Simulation summary

| Compound | Space group | Functional | Result |
|---|---|---|---|
| HfVCo | Amm2, no. 38 | r2SCAN | V/N 14.6 Å3/atom |
| C<sub>13</sub>H<sub>17</sub>NO<sub>2</sub>S | P-1, no. 2 | r2SCAN+rVV10 | size of the S NMR quadrupolar coupling C<sub>Q</sub> 32.6 MHz; highest S NQR frequency 18.8 MHz |